Simulation summary

| compound | symmetry | theory | result |
|---|---|---|---|
| InCuSr | C2/m | DFT (r2SCAN) | colour CIELAB (L*) 80; colour CIELAB (a*) 4; colour CIELAB (b*) 5; colour CIELAB (C*) 6 |
| Ga4CuPtY2 | Amm2 | DFT (r2SCAN) | mean interband ε2 from 800 to 2500 nm 29 |
| Na2RbSbF6 | R3 | DFT (r2SCAN) | electron mass (in the ab plane) 1.3 m_e; electron mass (along c) 0.65 m_e |
| Ca2SeF2 | I4/mmm | DFT (r2SCAN) | mean Bader basin volume (Ca) 12.5 Å³; mean Bader basin volume (Se) 36.4 Å³; mean Bader basin volume (F) 13.0 Å³ |
| LuRh4B4 | P42/nmc | DFT (r2SCAN) | electrons per atom (filled shells, B 2p) 2.4; band centre from the Fermi level (filled shells, B 2p) -4.89 eV |
| PtLaCa | P4/mmm | DFT (r2SCAN) | nearest neighbours (Ca–Pt) 2.92 Å; nearest neighbours (La–Pt) 2.92 Å |
| CuBaBr5 | C2/c | DFT (r2SCAN) | r2SCAN gap without the coupling 0.21 eV |
| Nb3Ti2Hf2 | R-3m | DFT (r2SCAN) | nearest neighbours (Nb–Nb) 2.82 Å; nearest neighbours (Ti–Nb) 2.86 Å; nearest neighbours (Hf–Ti) 2.89 Å |
| K2Tl2PtO6 | C2/m | r2SCAN shifted to the HSE06 gap | refractive index at 589 nm (perpendicular to the ab plane) 2.03; refractive index at 589 nm (along b) 2.48; refractive index at 589 nm (along a) 2.49 |
| CrGdOSe2 | C2/m | DFT (r2SCAN) | states at the Fermi level 0.051 per eV per atom |
| Hf4CoGe | P4/mcc | DFT (r2SCAN) | nearest neighbours (Hf–Co) 2.67 Å; nearest neighbours (Ge–Ge) 2.69 Å |
| GaIn4AgSe8 | P-42m | r2SCAN+rVV10 | field gradient Vzz (Ga) 1.72 ×10²¹ V/m²; field gradient's asymmetry (Ga) 0.00; quadrupole coupling size (Ga) 7.10 MHz; highest NQR line (Ga) 3.55 MHz |